Calculated properties

crystal	symmetry	theory	bulk elastic modulus [GPa]
Ca₂PbF₆	#174	DFT-r2SCAN	95